monoclinic MgK2P2S6 in P21/c
functional: r²SCAN+rVV10
density: 2.22 g/cm³
energy above competing phases: -11 meV/atom
cohesive energy: 3.69 eV/atom

Zr3Al2N in P4132
functional: DFT (r2SCAN)
density: 5.64 g/cm³
energy above competing phases: 55 meV/atom
cohesive energy: 5.81 eV/atom
states at Fermi level: 0.45 per eV per atom

K7CuTa8O24 in P4mm
functional: r²SCAN+U
density: 7.09 g/cm³
energy above competing phases: 30 meV/atom

tetragonal Hg3AgPd4 in P4/mmm
functional: DFT (r2SCAN)
density: 13.74 g/cm³
energy above competing phases: 11 meV/atom
cohesive energy: 2.79 eV/atom
states at Fermi level: 0.28 per eV per atom

orthorhombic ordered Mg0.25Cd0.75S in Cmcm
functional: r²SCAN+rVV10
density: 3.99 g/cm³
energy above competing phases: 57 meV/atom
cohesive energy: 3.21 eV/atom

SrSeO4 in P21/c
functional: DFT (r2SCAN)
density: 4.38 g/cm³
energy above competing phases: -141 meV/atom
cohesive energy: 4.47 eV/atom
measured: density = 4.25 g/cm³

orthorhombic In20Nb7Zr in Amm2
functional: DFT (r2SCAN)
density: 8.23 g/cm³
energy above competing phases: -1 meV/atom
cohesive energy: 3.69 eV/atom
states at Fermi level: 0.48 per eV per atom

rhombohedral Pd2Rh4Co in R-3m
functional: DFT-PBEsol
density: 12.07 g/cm³
energy above competing phases: 55 meV/atom
states at Fermi level: 1.52 per eV per atom

tetragonal Sn3Mg5Si2P10 in I-4
functional: r²SCAN+rVV10
density: 3.03 g/cm³
energy above competing phases: 6 meV/atom
cohesive energy: 3.67 eV/atom

triclinic Ca10As6O26 in P1
functional: r²SCAN+rVV10
density: 3.76 g/cm³
energy above competing phases: -1 meV/atom
cohesive energy: 5.26 eV/atom

Ti3Al6Ge in Cmmm
functional: DFT-PBEsol
density: 4.01 g/cm³
energy above competing phases: 90 meV/atom
states at Fermi level: 0.55 per eV per atom

rhombohedral NbTi3C2N2 in R-3m
functional: DFT-PBEsol
density: 6.05 g/cm³
energy above competing phases: 21 meV/atom
states at Fermi level: 0.37 per eV per atom

trigonal Cu2IrLa4Si3HCl in P3m1
functional: DFT-PBEsol
density: 6.76 g/cm³
energy above competing phases: 11 meV/atom
states at Fermi level: 0.58 per eV per atom

triclinic PbNd6O20P4 in P-1
functional: hybrid DFT (HSE06)
density: 5.87 g/cm³

tetragonal Hf2ScNa2As3S2 in I4/mmm
functional: DFT (r2SCAN)
density: 5.88 g/cm³
energy above competing phases: 54 meV/atom
cohesive energy: 4.69 eV/atom
states at Fermi level: 0.08 per eV per atom

Y3ThN3F2 in R3m
functional: DFT (r2SCAN)
density: 7.20 g/cm³
cohesive energy: 6.39 eV/atom
states at Fermi level: 0.23 per eV per atom

orthorhombic AlSiCN in Pmn21
functional: DFT (r2SCAN)
density: 3.24 g/cm³
energy above competing phases: 53 meV/atom
cohesive energy: 6.08 eV/atom

tetragonal TiMnN2 in P4/mmm
functional: DFT (r2SCAN)
density: 5.76 g/cm³
energy above competing phases: 18 meV/atom
cohesive energy: 5.62 eV/atom
states at Fermi level: 0.30 per eV per atom

CoGe3 in Cmce
functional: DFT (r2SCAN)
density: 7.41 g/cm³
energy above competing phases: 140 meV/atom
cohesive energy: 4.00 eV/atom
states at Fermi level: 0.39 per eV per atom

Cs2SnGeS4 in P-1
functional: r²SCAN+rVV10
density: 3.63 g/cm³
cohesive energy: 3.62 eV/atom

tetragonal AlYN2 in I-42d
functional: DFT (r2SCAN)
density: 4.69 g/cm³
energy above competing phases: 257 meV/atom
cohesive energy: 5.86 eV/atom

orthorhombic HfCuCsTeS2 in Cmcm
functional: r²SCAN+rVV10
density: 5.76 g/cm³
energy above competing phases: 46 meV/atom
cohesive energy: 4.64 eV/atom

antiperovskite BiSr3N
functional: DFT (r2SCAN)
density: 5.66 g/cm³
energy above competing phases: -167 meV/atom
cohesive energy: 3.56 eV/atom

Mg2ZnBN3 in P63/mmc
functional: DFT (r2SCAN)
density: 3.27 g/cm³
energy above competing phases: 12 meV/atom
cohesive energy: 4.50 eV/atom

triclinic Nb3YO6 in P-1
functional: DFT (r2SCAN)
density: 5.95 g/cm³
cohesive energy: 6.86 eV/atom

monoclinic AlScCa3SiS8 in P21/m
functional: DFT (r2SCAN)
density: 2.36 g/cm³
energy above competing phases: -1 meV/atom
cohesive energy: 4.88 eV/atom

orthorhombic CsOH in Cmc21
functional: DFT (r2SCAN)
density: 4.47 g/cm³
energy above competing phases: -166 meV/atom
cohesive energy: 3.36 eV/atom

BiBO3 in R-3
functional: DFT (r2SCAN)
density: 4.76 g/cm³
energy above competing phases: 151 meV/atom
cohesive energy: 5.23 eV/atom

tetragonal ZrSc3As4 in P4/mmm
functional: DFT (r2SCAN)
density: 5.35 g/cm³
energy above competing phases: 6 meV/atom
cohesive energy: 5.19 eV/atom
states at Fermi level: 0.25 per eV per atom

rhombohedral AlScLa2O6 in R-3
functional: DFT (r2SCAN)
density: 6.14 g/cm³
energy above competing phases: 19 meV/atom
cohesive energy: 6.96 eV/atom

V2MoO7 in Pa-3
functional: r²SCAN+U
density: 3.11 g/cm³
energy above competing phases: 22 meV/atom

orthorhombic Al9Mg2LiSb8Te4 in I222
functional: r²SCAN+rVV10
density: 4.13 g/cm³
energy above competing phases: 44 meV/atom
cohesive energy: 3.40 eV/atom